Computed values

sphalerite-type GaN with Mg and Sn occupying 4.17% and 4.17% of the cation sublattice, respectively (cell and ions relaxed to zero stress, single Ga₄₄Mg₂Sn₂N₄₈ SQS cell) was studied in r2SCAN+rVV10, where its ECN of N equals 4.0 and its d_mean(N), bond length equals 1.953 Å.
Within r2SCAN meta-GGA, Ta on Zr's site next to a vacancy of O in monoclinic ZrO2 (P21/c) (charge +1, on the O site with 4 Zr at 2.15 to 2.27 Å, atom: Ta with 6 O at 1.94 to 2.24 Å, part of the defect) (remark: the vacancy's electrons may be shared out unevenly) is found to have a ground-state Bader charge of Ta of 2.46 e.
Within r2SCAN meta-GGA, the Nb_Ba defect in rhombohedral barium titanate (remark: the spin is unsure) is found to have an unpaired electron number in the q = +3 state of 0.0, an unpaired electron number in the q = +2 state of 1 and a Nb local moment for q = +2 (PAW sphere) of 0.70 μB.
Within r2SCAN meta-GGA, the nearest metal to an H on metal at an O vacancy holding two H (charge 0) in amorphous mixed oxide of indium, gallium and zinc in the atomic proportions 5:1:3 (remark: such values missed their lab check, which had only other elements; a learned potential made the glass; some sites include a lasting rearrangement of the glass) is found to have a mean absolute ¹¹⁵In NQCC (C_Q) for 8 sites occupied by In of 259 MHz, a smallest absolute ¹¹⁵In quadrupole coupling constant C_Q among 8 sites where the atom is In of 159 MHz, a max abs(C_Q) for ¹¹⁵In over 8 sites where that atom is In of 441 MHz, a 1σ dispersion in the magnitude of C_Q (e²qQ/h) for ¹¹⁵In over 8 indium sites of 100 MHz, a mean absolute value of C_Q(In-115) over the 4 sites bonded to 4 O plus 1 H of 204 MHz and a mean absolute value of C_Q(In-115) over the 3 sites bonded to 5 O plus 1 H of 273 MHz.
Within r2SCAN+rVV10, a short-circuited W(110)/Hf₀.₅Zr₀.₅O₂(001)/W(110) capacitor with a polar Pca2_1 film (8 cation layers thick, ordered cation sublattice, bcc W matched to the film's in-plane cell, single-domain model with abrupt interfaces, polarization taken relative to cubic fluorite, Ti-substituted first electrode plane at the top interface) (remark: not checked against measurements) is found to have an energy difference between polarization states (up minus down) of 0.91 J m-2 and a top electrode (TE) bias at which neither polarisation direction is energetically favoured (first-order approximation) of -0.86 V.
a freestanding (111)-oriented monoclinic Hf₀.₅Zr₀.₅O₂ (P21/c) thin film with a thickness of 6 cation layers (Hf and Zr in alternate planes, bare, 2 Gd on Hf sites and 1 O vacancy per 49 Å² cell, dopants in the outermost cation layer) was studied in one-shot HSE06 on r2SCAN+rVV10 orbitals and geometries (remark: the same calculation in r2SCAN+rVV10 missed its lab check), where its dopant segregation energy relative to the middle of the slab (negative = favorable) equals -1.027 eV per Gd.
the reaction (CH3)3CNH2* → CH3C(CH2)(CH3)NH2* + H* on Ru(0001) precovered with 7.9 NH per nm² (1.02 nm² cell) was studied in harmonic transition-state theory on optB88-vdW//rev-vdW-DF2 (remark: the same calculation in rev-vdW-DF2 missed its lab check on clean surfaces' barriers; the layer rearranges into a higher form than its reference, and a lower one may exist; may be too fast, as any rise to the separated fragments isn't counted), where its base-10 logarithm of the forward reaction rate constant in s⁻¹ at 200 °C equals 3.9, its base-10 logarithm of the forward reaction rate constant in s⁻¹ at 300 °C equals 5.4 and its base-10 logarithm of the forward reaction rate constant in s⁻¹ at 400 °C equals 6.5.
Within ωB97M-V//ωB97X-D3(BJ), the gas-phase protolysis Pt(MeCp)(CH3)F2 + HF → Pt(MeCp)F3 + CH4 (remark: this method missed its lab check on activation energies) is found to have an enthalpy of the singlet transition state relative to the separated reactants at 298 K of 163.6 kJ mol⁻¹.
Within r2SCAN ΔSCF on r2SCAN+rVV10 geometries, a surface Ti atom (bonded to H and 8 Si, and to C and Zn of the adsorbate; 0.1 Å above the adsorbate-free surface's top heavy atom; one of 2 alike) beside intact adsorbed ZnMe2 on bare C54-TiSi2(001) (coverage 0.64 per nm²) (remark: its lab check passed, but had no case like this; the thin slab distorts; the surface is metastable, as it has a lower form; its calibration, in a metal, may not carry over) is found to have a Ti 2p3/2 binding energy (referenced to the Fermi level, calibrated to one measured line) of 454.09 eV.
gaseous BCl2(NC4H8) (name: dichloro(pyrrolidino)borane) was studied in ωB97M-V//ωB97X-D3(BJ) (remark: the ion is at best metastable), where its rms radius of the anion orbital holding the extra electron after geometry relaxation equals 2.3 Å.
The reaction SiHCl2* → SiHCl* + Cl* (decomposition of an adsorbed fragment; the group's Cl moves to a surface Ge atom that is bonded to its site, and its Si atom bonds to a surface Ge atom that is bonded to its site) at neighbouring atoms of two dimers in one row (Ge-SiHCl2 and Ge-H) on otherwise clean Ge(001)-2×1 (2.56 nm² cell) was studied in RPBE//r2SCAN+rVV10 (remark: not checked against measurements; a state with two lone dangling bonds may have a lower, spin-polarized form; the reference surface relaxed to a lower form), where its energy of the products relative to the reactants equals 0.66 eV.
interstitially incorporated Co in amorphous Y₂O₃ (charge state 0, averaged over cells) was studied in r2SCAN meta-GGA (remark: a learned potential made the glass), where its Bader charge of cobalt (Co) at the beginning of the diffusion hop equals 0.14 e, its net spin moment at the start of migration equals 1 μB, its dNN(Co) in the initial state of migration equals 1.84 Å and its glass strain energy at the initial minimum of the migration path equals -1.25 eV.
Within r2SCAN ΔSCF on r2SCAN+rVV10 geometries, a C atom (in C4H10AlO; bonded to 3 H and C; one of 2 alike) of the adsorbed product of the step O-H* + AlMe2(OiPr) → O-AlMe(OiPr)* + CH4 on wurtzite ZnO(10-10) hydroxylated to 3.0 terminal and 3.0 bridging OH plus 3.0 adsorbed H₂O per nm² (adsorbate coverage of 0.75 per nm²) (remark: not checked against measurements; the product may have lower forms) is found to have a C 1s core-level shift (CLS) referenced to the C atom with 3 H and one C as neighbors in an isolated AlMe2(OiPr) molecule of -0.96 eV, an initial-state part of the C 1s shift (relative to C bonded to 3 H and C in gaseous AlMe2(OiPr)) of 0.12 eV and a ΔEFS, final-state contribution to the C 1s BE shift relative to C bonded to 3 H and C in gaseous DMAI of -1.08 eV.
Within HSE06 hybrid DFT, S on P's site next to a vacancy of Ga in zinc-blende GaP (F-43m) (charge -1, spin 1/2, about Cs symmetry, nucleus: P with 4 Ga at 2.36 to 2.38 Å, 3.95 Å from the atom with the most spin, mean of 2 alike) (remark: the isotropic part lacks core polarization) is found to have a ³¹P HFC Axx (principal value of smallest magnitude) of 6.90 MHz, an intermediate-magnitude principal value of the ³¹P hyperfine tensor of 7.15 MHz and a largest-magnitude eigenvalue of A(³¹P) of 34.3 MHz.
the reaction SiHCl₃* → SiHCl₂* + Cl* on Ni/Si-terminated NiSi(111) precovered with 6.9 Cl per nm² (surface cell area 1.16 nm²) was studied in rev-vdW-DF2 (remark: the layer rearranges into a higher form than its reference, and a lower one may exist), where its stretched Si-Cl bond length in the TS geometry (bond breaking) equals 2.48 Å, its ν_imag of the transition state (magnitude, slab frozen) equals 111 cm-1, its net Bader charge of the adsorbate at the transition state equals -0.39 e and its zero-point vibrational energy correction to the forward reaction barrier equals -0.02 eV.
In interstitial near the amorphous HfO₂/amorphous In₃GaZn₂O₈ interface (5.3 Å into the amorphous HfO2 from interface 1, bonded to 6 O at charge +3, bonded to 1 Hf + 4 O at charge +1) was studied in HISS (remark: one site in one model; shallow levels aren't counted; includes a wider rearrangement of the stack; the defect moves or rebonds away from this site; its depth differs with its charge), where its stable charge state q at EF = EV (amorphous In₃GaZn₂O₈) equals 3 e and its q(EF = E_CBM), a-In₃GaZn₂O₈ equals 1 e.
Within r2SCAN molecular dynamics, one impact of a neutral 15 eV Ar atom on clean Si₀.₅Ge₀.₅(100) with the p(2×2) buckled-dimer reconstruction (incident along the normal, aimed at a point 0.1 Å from the highest atom, which is Ge, on a line that passes 0.09 Å from Ge at the top and 1.84 Å from Ge 1.7 Å below the top, slab at 0 K, depths below the host's highest atom, negative above it) (remark: one trajectory, not a mean) is found to have a slab kinetic energy at 1.3 fs of 0.00 eV, a slab kinetic energy at 8.9 fs of 0.00 eV, a slab kinetic energy at 16.7 fs of 0.01 eV, a slab kinetic energy at 24.8 fs of 0.17 eV, a slab kinetic energy at 32.9 fs of 3.13 eV and a slab kinetic energy at 46.9 fs of 12.09 eV.
Within B2GP-PLYP-D3(BJ)//ωB97X-D3(BJ), gaseous P(SiMe3)Cl2 (name: dichloro(trimethylsilyl)phosphine) (remark: not checked against measurements) is found to have an ionisation energy (vertical) of 8.67 eV, an adiabatic ionization energy (AIE) of 8.07 eV, an EA_adiab of 1.25 eV and a vertical photodetachment energy of the anion of 3.17 eV.
Within r2SCAN on r2SCAN+rVV10 geometries, one triplet O2 molecule in non-crystalline Al₃O₃N (remark: not checked against measurements; a learned potential made the glass; the search can miss sites where the gas takes an electron or reacts; for the intact gas, which may also react with the glass; may be too low, as a cell with no path isn't counted; in some cells the gas reacts beyond the saddle, or the gas is partly an ion, which semilocal DFT favours, or some of the gas's spin passes to the glass, or the barrier is only a lower bound for its path, or a lower path may be missing) is found to have a median Ea for permeation (highest transition state on the easiest route through the glass vs. the free gas, n = 4 cells) of 4.81 eV.
The reaction O-H* + Ga(NMe2)3 → O-Ga(NMe2)2* + HNMe2 (first ligand exchange) on hydroxylated α-Al₂O₃(0001), with 15.3 bridging OH per nm² (1.37 nm² supercell) was studied in HSE06-D3(BJ)//r2SCAN+rVV10, where its theoretical initial band gap Eg of the thin slab with its surface states equals 5.65 eV, its vacuum-referenced highest occupied level of the unreacted slab equals -6.32 eV, its E_LUMO − E_vac of the slab before reaction equals -0.68 eV and its theoretical thin-slab band gap including surface states at the transition state equals 3.95 eV.
The Kᵢ defect in B-niobium pentoxide (C2/c) was studied in r2SCAN meta-GGA, where its Bader charge of the K atom in charge state +1 equals 0.77 e.
The band of the O-H stretch of weakly hydrogen-bonded OH bonded to Si (one mode per cell) at the reacting site after the step O-H* + O-Hf(NEtMe)3* → (O)2Hf(NEtMe)2* + HNEtMe (earlier: Hf(NEtMe)4 binds at O-H and loses NEtMe as HNEtMe) on amorphous SiO₂ surface with 4.1 OH groups per nm² (cell area 1.5 nm²) was studied in DFT (PBEsol) (remark: one small patch, and a learned potential made the glass; the product may have lower forms), where its average length of the stretching bonds equals 0.977 Å.
Within HSE06 hybrid DFT, V_Ga near the Al₂O₃/In₀.₅Ga₀.₅As(001) interface with As termination (5.4 Å deep in In₀.₅Ga₀.₅As at the lower interface 2, As-terminated In₀.₅Ga₀.₅As(001)/Al₂O₃, 4 As neighbours) (remark: one site in one model; one charge is only metastable; this method missed its lab check) is found to have a vertical transition level relative to the valence band maximum of In₀.₅Ga₀.₅As, q = -2 → -3 of 1.01 eV, a relaxation energy after the vertical transition from charge -2 to -3 of 0.37 eV, a vertical transition level relative to the valence band maximum of In₀.₅Ga₀.₅As, q = -3 → -2 of 0.45 eV, a relaxation energy after the vertical transition from charge -3 to -2 of 0.19 eV and a mass-weighted distortion ΔQ (-2/-3) of 6.1 amu^½ Å.
Within DD-r2SCAN, the Nᵢ defect in bixbyite indium oxide (total magnetization (μB): 1 for q = +4, 0 for q = +3, metastable minimum for q = +3) (remark: the same atoms are lower as another defect; the host also self-traps holes; such values missed their lab check) is found to have a vertical optical transition energy for hole ionization at q = +4 of 2.78 eV.